r2SCAN on r2SCAN+rVV10 geometries run on a free-standing (101) film of 4 cation layers cut from polar orthorhombic (Pca21) Hf0.5Zr0.5O2, polar axis c, Hf and Zr in alternate planes, 1×2 cell, with 1 × (O²⁻ added on the positive face and O²⁻ taken off on the negative face) per 74 Å² cell (remark: not checked against measurements; it may have no barrier to the lower form; only metastable) finished: vacuum level difference between the polar faces (positive minus negative) = 0.02 eV
r2SCAN on r2SCAN+rVV10 geometries run on unsupported w-GaN(0001) film (P6_3mc, 6 cation layers), 2×2 cell, with 2 × (F⁻ added on the positive face and H⁺ added on the negative face) per 35 Å² cell (remark: not checked against measurements; unsure, as the film's gap is nearly or fully closed in r2SCAN+rVV10; sensitive to the arrangement of H) finished: vacuum level difference between the polar faces (positive minus negative) = -0.89 eV
r2SCAN on r2SCAN+rVV10 geometries run on isolated slab with 8 metal-atom layers built from bulk ferroelectric Pca21 ZrO2 in the (101) orientation, polar axis c, in-plane lattice relaxed, with areas as cut, bare, faces named by its polarization as cut (remark: not checked against measurements; the film left that phase as it relaxed, and what it became depends on the search) finished: vacuum level difference between the polar faces (positive minus negative) = 0.00 eV